[r2SCAN] CORb (#139): electron effective mass = 0.62 m₀
[r2SCAN] Li₂PbPuSe₄ (#10): computed energy gap = 0.19 eV
[r2SCAN] MgHg(SeO4)2 (C2/m): VB1–VB2 splitting = 0.11 eV
[r2SCAN+rVV10] Cl₆CuRuTl (#4): ΔE_hull = 47 meV per atom, cohesive energy (E_coh) = 3.22 eV atom⁻¹, ρ_calc = 4.36 g/cm^3, spin-orbit-corrected formation energy per atom = -0.866 eV atom⁻¹
[r2SCAN] CMnSi₂WY₂ (#8): nearest-neighbour bond length d(Mn–C) = 1.91 angstrom, nearest-neighbour bond length d(W–C) = 1.97 angstrom, nearest-neighbour bond length d(Mn–Si) = 2.45 angstrom, nearest-neighbour bond length d(W–Si) = 2.50 angstrom, nearest-neighbour bond length d(Y–C) = 2.59 angstrom
[HSE06] GdO₉Ta₃ (#12): computed minimum vertical gap between the valence and conduction bands = 4.30 eV, computed band gap in the presence of spin-orbit coupling = 4.00 eV
[r2SCAN+rVV10] Na₃Te₆UY₂ (#12): separation of the two highest valence bands in the VBM spin channel = 0.00 eV
[r2SCAN] Ni2RhCu (I4/mmm): bare plasma frequency ω_pl = 5.37 eV, r.m.s. Fermi speed = 3.63 ×10⁵ m/s, ρλ = 7.42 ×10⁻¹⁶ Ω m², minimum plasma energy ħω_p = 4.35 eV, maximum plasma frequency = 5.81 eV, ρλ product along the best axis = 6.24 ×10⁻¹⁶ Ω m²
[r2SCAN+U] Sr2Mn2SnO8 (C2/m): b-axis hole mass m_h,b = 2.0 m₀, m_h* (∥ a) = 7.4 m₀, hole effective mass m_h* normal to the (001) plane = 13 m₀
[r2SCAN] AsCuO₆Pd (#163): bare plasma frequency ω_pl = 1.33 eV, r.m.s. Fermi speed = 1.51 ×10⁵ m/s, ρλ = 45.1 ×10⁻¹⁶ Ω m², minimum plasma energy ħω_p = 1.09 eV, maximum plasma frequency = 1.71 eV, ρλ product along the best axis = 26.9 ×10⁻¹⁶ Ω m²
[r2SCAN] Ni3Pd3Pt (R-3): average Bader charge of Ni = 0.29 e, average Bader charge of Pd = -0.13 e, average Bader charge of Pt = -0.47 e
[r2SCAN+rVV10] AsOSbSr₄ (#107), Mössbauer signal from 121Sb nuclei: δ(Sb) relative to InSb = 1.67 mm/s, quadrupole coupling eQV_zz at the Sb site = 1.49 mm/s, V_zz(Sb) = -3.40 ×10²¹ V/m², EFG asymmetry parameter η at the Sb site = 0.00
[r2SCAN] Co₃FeMg₂ (#166): imaginary part of the dielectric constant due to interband transitions at 0.5 eV = 85, imaginary part of the dielectric constant due to interband transitions at 0.75 eV = 49, imaginary part of the dielectric constant due to interband transitions at 1 eV = 30, imaginary part of the dielectric constant due to interband transitions at 1.25 eV = 26, imaginary part of the dielectric constant due to interband transitions at 1.5 eV = 19, imaginary part of the dielectric constant due to interband transitions at 2 eV = 18
[r2SCAN] Ba5Ca2Ta3O15 (I4/m): spin contribution to the total magnetic moment with SOC = 1.00 μB per formula unit
[r2SCAN+rVV10] SiBiP (Pc): perceptual lightness L* = 66, colour parameter a* = -1, yellowness (b*) = -7, metric chroma C*_ab = 7
[r2SCAN] Ge₂O₅Sr (#15): V/N = 12.0 Å³ per atom
[r2SCAN] AgRhZn₆ (#25): electronic DOS at the Fermi energy = 0.27 per eV per atom
[r2SCAN] Co₂MgNb (#225): bare plasma frequency ω_pl = 3.86 eV, r.m.s. Fermi speed = 4.89 ×10⁵ m/s, ρλ = 16.8 ×10⁻¹⁶ Ω m²
[r2SCAN+U] GeKO₅W (#15): 5d orbital population per W atom (occupied states) = 3.2, centre of gravity of the occupied W 5d states with respect to the top of the valence band = -5.16 eV, 2p orbital population per O atom (occupied states) = 5.0, centre of gravity of the occupied O 2p states with respect to the top of the valence band = -4.28 eV
[r2SCAN] Pd₃Se₂Sn₂ (#166): 400–700 nm absorption cross section per volume of a sphere in water in the small-particle limit = 15 μm²/μm³, 700–1350 nm absorption cross section per volume of a sphere in water in the small-particle limit = 5.5 μm²/μm³
[r2SCAN+rVV10] PoSe₃Si₂ (#8): density of states effective mass for electrons = 0.61 m₀, electron effective density of states (Nc) at 300 K = 1.2e+19 cm^-3, energy offset of the second conduction band from the first = 1.61 eV, m_h = 1.5 m₀, density of states effective mass of holes = 2.9 m₀, effective density of states for holes at T = 300 K = 1.3e+20 cm^-3
[r2SCAN] FeGeMnTa (#216): computed minimum vertical band gap in the presence of SOC = 0.72 eV
[r2SCAN] CaBe2Ge2-type HoIr₂Si₂: 400–700 nm absorption cross section per volume of a sphere in water in the small-particle limit = 18 μm²/μm³, 700–1350 nm absorption cross section per volume of a sphere in water in the small-particle limit = 6.6 μm²/μm³
[r2SCAN+rVV10] PPdS₄Tl (#140): density of states effective mass for electrons = 1.6 m₀, electron effective density of states (Nc) at 300 K = 4.9e+19 cm^-3, energy offset of the second conduction band from the first = 0.00 eV, m_h = 0.68 m₀, density of states effective mass of holes = 0.72 m₀, effective density of states for holes at T = 300 K = 1.5e+19 cm^-3
[r2SCAN] Al₂FeIr₂NiV₂ (#115): 5d orbital population per Ir atom (occupied states) = 8.0, centroid of the occupied Ir 5d PDOS (E_F = 0) = -4.05 eV, 3p orbital population per Al atom (occupied states) = 2.6, centroid of the occupied Al 3p PDOS (E_F = 0) = -4.28 eV
[r2SCAN] Co₂FeTi (#123): average imaginary part of the interband relative permittivity (800–2500 nm) = 25
[r2SCAN shifted to the HSE06 gap] Cu₃Li₂O₈Sb (#148): computed absorption onset relative to the band gap = 0.19 eV, direct absorption onset at α = 10 μm⁻¹ = 2.44 eV, α at 589 nm (direct transitions only) = 0.00 per μm, ideal PCE at 0.5 μm absorber thickness (direct transitions only) = 15.8 %
[r2SCAN + SOC] C19H16AuClN2 (Cc): SOC-induced valence-band spin splitting = 9 meV, valence-band spin-splitting constant = 0.08 eV Å, CB spin splitting = 0.00 meV
[r2SCAN+U] CsFeCr2O8 (C2/m): mean combined spin moment of each Fe atom and the polarization it induces = 5 Bohr magnetons
[r2SCAN+rVV10] hexagonal lanthanum bromide (#176): V_zz(La) = -3.27 ×10²¹ V/m², EFG asymmetry parameter η at the La site = 0.00, size of the La NMR quadrupolar coupling C_Q = 16.3 MHz, highest-frequency La NQR line = 3.49 MHz, V_zz(Br) = -8.53 ×10²¹ V/m², EFG asymmetry parameter η at the Br site = 0.55
[r2SCAN] InNb₅Ta₄ (#123): V_zz(In) = -2.68 ×10²¹ V/m², EFG asymmetry parameter η at the In site = 0.00, size of the In NMR quadrupolar coupling C_Q = 50.0 MHz, highest-frequency In NQR line = 8.33 MHz
[r2SCAN] MoNbW₄ (#12): N(E_F) including spin-orbit coupling = 0.36 per eV per atom